Formula  Symmetry  Case  Method  Remark  Result
Ni(CH3N(CH3)CH2C(CH3)O) adsorbed on Ni-terminated δ-Ni2Si(100) (axes b < a < c)  -  -  rev-vdW-DF2  -  C-O bond length of the adsorbed species 1.30 Å; C-N bond length of the adsorbed species 1.49 Å
dipolar dissociation (DD) channel e⁻ + TiO(OH) → [OH]⁻ + [TiO]⁺ + e⁻ (gas phase)  -  -  B2GP-PLYP-D3(BJ)//ωB97X-D3(BJ)  not checked against measurements  thermochemical threshold at 0 K 9.63 eV
gas-phase reaction GeCl3(NHEt) → GeHCl3 + HN=CHMe  -  -  ωB97M(2)//PBE0-D3(BJ)  not checked against measurements  enthalpy of activation at 298 K (one step) 290.2 kJ mol⁻¹
amorphous SiOₓ with x = 1.5 (modelled as Si44O66)  -  reaction Si-O + H2O → Si-OH + H-O of one molecule with one Si-O bond, at one 1.64 Å bond picked for a low transition state, with the attacked Si bonded to 3 O and 1 Si, and the leaving O to 2 Si at an angle of 141° to the bond, before the molecule comes  r²SCAN+rVV10  the glass is a bond-switching model  Bader charge on the attacked Si atom 2.45 e; Bader effective charge of the departing O atom -1.63 e
CO2 on amorphous SiO2 with 4.1 Si-CH3 groups/nm²  -  coverage 0.69 per nm², reacted: C2H3O2 (with CH3 from the surface, on Si)  HSE06-D3//r²SCAN+rVV10  not checked against measurements; one small patch, and a learned potential made the glass; other products may be lower  energy change on reactive adsorption of the gas-phase molecule (negative if exothermic) -0.80 eV
HfO2 on SiO2 (both amorphous, model 2)  -  O atom (bonded to 2 Hf at 1.91 to 1.92 Å with an angle of 146°; 2.7 Å into the amorphous HfO2 from the interface) in a stack  HSE06 hybrid DFT  one small model of the interface  ground-state O partial charge from intrinsic atomic orbitals -0.70 e
tetragonal P42/nmc HfO2 with Y substituting 12.5% of the cation sites and charge-compensating vacancies on 3.12% of the O sites  -  zero external stress, random alloy modelled by one Hf28Y4O62 SQS  r²SCAN+rVV10  the tetragonal cell is distorted, and is tetragonal only on average; the cell is held, and may deform if free  mean Born dynamical charge of Y 3.95 e; mean Born dynamical charge of Hf 5.19 e; mean Born dynamical charge of O -2.60 e
7 at.% F-doped silica glass (SiOF) modeled as Si36F8O68  -  one triplet O2 molecule  transition-state theory on r²SCAN on r²SCAN+rVV10 geometries  not checked against measurements; the glass is a bond-switching model; the search can miss sites where the gas takes an electron or reacts; uncertain by an order of magnitude or more; a real film may be far more permeable; in some cells the top is approximate, as no saddle converged  decadic logarithm of the gas permeability coefficient in mol/(m s Pa), low-concentration limit, 25 °C, median of 5 model cells -24.7; decadic logarithm of the gas permeability coefficient in mol/(m s Pa), low-concentration limit, 200 °C, median of 5 model cells -21.1; decadic logarithm of the gas permeability coefficient in mol/(m s Pa), low-concentration limit, 400 °C, median of 5 model cells -19.2; decadic logarithm of the gas permeability coefficient in mol/(m s Pa), low-concentration limit, 900 °C, median of 5 model cells -17.2
gaseous InMeCl2  -  -  PBE0-D3(BJ)  -  molecular dipole moment 3.70 D; HOMO level -8.54 eV; theoretical E_LUMO − E_HOMO 6.80 eV; vibrational zero-point energy 99.1 kJ mol⁻¹; standard molar entropy S°_m(298 K) 354 J/(mol K); ω of the strongest IR band (harmonic) 365 cm⁻¹
a-InGaZnO4 model prepared by cooling at 270 K/ps  -  Ga atom (bonded to 4 O; 3.23 Å from the defect) at an O vacancy holding one H (charge -1; as H on metal; the missing O was bonded to 2 In and 2 Zn; nearest metals Zn at 1.7 Å, Zn at 1.9 Å, In at 2.7 Å, In at 2.7 Å and Ga at 3.2 Å)  LAK on r²SCAN geometries  such values missed their lab check; a learned potential made the glass; metals trap two of the electrons, and in HSE06 such forms are almost never as stable as charge +1; includes a lasting rearrangement of the glass  ⁷¹Ga quadrupolar coupling constant C_Q 26.3 MHz
wurtzite AlN  P63mc  Zn on Al's site, charge -1, no free-carrier scattering, 1e20 defects/cm³, averaged over directions  r²SCAN + T-matrix and Boltzmann transport  this method missed its lab check on dopants that give free carriers; the defect's scattering is probably a little low  κ_ph at T = 200 K 255 W/mK; κ_ph at T = 400 K 127 W/mK; κ_ph at T = 600 K 87.6 W/mK
gas-phase reaction MoCpMe(CO)3 + NH3 → MoCp(NH2)(CO)3 + CH4  -  -  ωB97M-V//PBE0-D3(BJ)  not checked against measurements  enthalpy change of the reaction at 298 K -2.9 kJ mol⁻¹; Gibbs free energy of reaction at 298 K and 1 bar -1 kJ mol⁻¹; Gibbs free energy of reaction at 500 K and 1 bar 1 kJ mol⁻¹; Gibbs free energy of reaction at 700 K and 1 bar 3 kJ mol⁻¹
4H-SiC (0001) surface with all dangling bonds capped by H  -  reaction SiCl2(g) + H* → SiHCl2* (insertion in a surface bond) at a surface Si atom, lateral cell area of 0.98 nm²  transition-state theory on rev-vdW-DF2//r²SCAN+rVV10  not checked against measurements  log10 of the number of barrier crossings per second per free site from the gas at 1 Torr, 1100 °C -0.5; log10 of the number of barrier crossings per second per free site from the gas at 1 Torr, 1350 °C -0.1; log10 of the number of barrier crossings per second per free site from the gas at 1 Torr, 1600 °C 0.2
an isolated pair of neutral P and Bi atoms  -  lowest electronic state found, spin-unrestricted  scalar-relativistic MP2  unlike r2SCAN's  excess of α over β electrons at an interatomic distance of 0.6 Å 0.00
O interstitial in amorphous In-Ga-Zn-O (In:Ga:Zn = 3:1:1)  -  net charge -1, bond distances: O-Ga 1.93 Å, O-In 2.06/2.18 Å  r2SCAN meta-GGA  a learned potential made the glass; a lower form of another sort isn't counted  Bader charge of that O -1.16 e
GaSb (gallium antimonide)  F-43m  slip by 1/2[1-10] on the (111) plane, shuffle set, p = 2×10²⁰ cm⁻³  LDA on r²SCAN geometries  not checked against measurements  γ_us (normal relaxation only) 924 mJ/m²